Simulation summary

Task: estimate the r2SCAN+rVV10 result for Fm-3m Li2Te(111) on P-3m1 Sm2O2Se(01-11).
Answer: work of separation 0.516 J/m², shortest nearest-neighbour distance across the interface 1.94 Å and interface dipole -0.156 eV

Task: estimate the r2SCAN with HSE06 band edges result for iridium/zinc sulfide (110) (remark: this method failed a lab check: a barrier's change between two contacts on one III–V crystal; this method failed a lab check: a barrier's change between two nitrides or other such compounds on Si or Ge).
Answer: Schottky barrier to the conduction band 1.29 eV and Schottky barrier to the valence band 2.07 eV

Task: estimate the r2SCAN+rVV10 result for the cubic barium fluoride (111)/hexagonal lead iodide (0001) [4H polytype] interface.
Answer: work of separation 0.274 J/m², shortest nearest-neighbour distance across the interface 3.59 Å and interface dipole -0.169 eV

Task: estimate the r2SCAN+rVV10 result for the orthorhombic BaPd(010)/cubic niobium-tin(110) interface.
Answer: work of separation 1.80 J/m², shortest nearest-neighbour distance across the interface 2.69 Å and interfacial contact potential -1.61 eV

Task: estimate the r2SCAN result for ZnSbP [P4₁].
Answer: shear modulus μ 32 GPa and Young modulus 80 GPa

Task: estimate the r2SCAN+rVV10 result for double-layer NbOI₂ (remark: this method failed a lab check: normal stiffness).
Answer: normal stiffness per unit area 39.1 GPa/nm

Q: What does r2SCAN give for Ta2Ge [I4/mcm]?
A: The B0 is 215 GPa.

Q: What does r2SCAN+rVV10 give for the cubic sodium chloride (100)/hexagonal tungsten disulfide (0001) interface?
A: The work of separation is 0.244 J/m², the shortest nearest-neighbour distance across the interface is 3.47 Å and the interface dipole is -0.0698 eV.

Task: estimate the r2SCAN+rVV10 with HSE06 band edges result for the hexagonal beryllium oxide (10-10)/rhombohedral cesium oxide (0001) heterointerface, coincidence cell 2.
Answer: valence band offset of the film with respect to the substrate -5.78 eV and conduction band offset of the film with respect to the substrate 1.55 eV

Task: estimate the r2SCAN+rVV10 with HSE06 band edges result for an α-Al(100)/tetragonal tin(IV) fluoride (001) Schottky contact (remark: this method failed a lab check: a barrier's change between two metals on one substrate).
Answer: Schottky barrier to the conduction band -0.0339 eV and Schottky barrier to the valence band 5.58 eV

Q: What does r2SCAN+rVV10 give for the cubic sodium fluoride (100)/tetragonal potassium tetrafluoroaluminate (001) interface?
A: The work of separation is 0.194 J/m², the shortest nearest-neighbour distance across the interface is 2.83 Å and the interface dipole is 0.624 eV.

Task: estimate the r2SCAN+rVV10 with HSE06 band edges result for a bcc cesium(110)/hexagonal aluminum nitride (11-20) Schottky contact (remark: this method failed a lab check: a barrier's change between two metals on one substrate).
Answer: Schottky barrier to the conduction band 1.60 eV and Schottky barrier to the valence band 4.05 eV

Task: estimate the r2SCAN with HSE06 band edges result for Sc₃Si₅/aluminum arsenide (001) (remark: this method failed a lab check: a barrier's change between two contacts on one III–V crystal; this method failed a lab check: a barrier's change between two nitrides or other such compounds on Si or Ge).
Answer: Schottky barrier to the conduction band 0.718 eV and Schottky barrier to the valence band 1.27 eV

Q: What does r2SCAN+rVV10 give for the cubic silicon(110)/wurtzite-derived Zn₂PN₃(100) interface?
A: The work of separation is 2.07 J/m², the shortest nearest-neighbour distance across the interface is 1.80 Å and the interface dipole is 1.38 eV.

Task: estimate the r2SCAN+rVV10 result for Im-3m W(100) on R-3m LaCuO2(01-12).
Answer: shortest nearest-neighbour distance across the interface 1.94 Å and interface dipole 1.35 eV

Task: estimate the PBEsol result for Mg2Ir2B [Immm].
Answer: E_form -0.48 eV per atom

Q: What does r2SCAN+rVV10 with HSE06 band edges give for the cubic zinc sulfide (100)/α-B₆O(01-12) heterointerface?
A: The valence band offset of the film with respect to the substrate is -0.929 eV and the conduction band offset of the film with respect to the substrate is -0.329 eV.

Task: estimate the r2SCAN+rVV10 with HSE06 band edges result for a MAX-phase Zr₂InN(0001)/orthorhombic strontium stannate (001) Schottky contact (remark: this method failed a lab check: a barrier's change between two metals on one substrate).
Answer: Schottky barrier to the conduction band -0.420 eV and Schottky barrier to the valence band 3.99 eV

Q: What does r2SCAN+rVV10 give for the fcc copper(100)/α-W(100) interface, coincidence cell 4?
A: The work of separation is 4.08 J/m², the shortest nearest-neighbour distance across the interface is 2.45 Å and the interfacial contact potential is 0.347 eV.

Q: What does HSE06 give for RaLaFe2O5 [P4/mmm]?
A: The net magnetic moment μ is 0.00 μ_B/atom.

Task: estimate the r2SCAN+rVV10 with HSE06 band edges result for the monoclinic arsenic triselenide (010)/orthorhombic zinc orthostannate (010) [spinel (110)] heterointerface.
Answer: valence band offset of the film with respect to the substrate 1.64 eV and conduction band offset of the film with respect to the substrate 0.786 eV

Q: What does r2SCAN+rVV10 give for Fm-3m KBr(110) on P212121 Rb2S5(001), fit 2?
A: The work of separation is 0.256 J/m², the shortest nearest-neighbour distance across the interface is 3.28 Å and the interface dipole is -0.0610 eV.

Q: What does r2SCAN+rVV10 give for the rhombohedral RbNdSe₂(0001)/rhombohedral gallium oxide (0001) interface?
A: The work of separation is 0.453 J/m², the shortest nearest-neighbour distance across the interface is 2.58 Å and the interface dipole is -2.99 eV.

Task: estimate the r2SCAN+rVV10 result for F-43m CdSe(100) on Fm-3m PbS(100), fit 2.
Answer: work of separation 0.605 J/m², shortest nearest-neighbour distance across the interface 2.62 Å and interface dipole 0.608 eV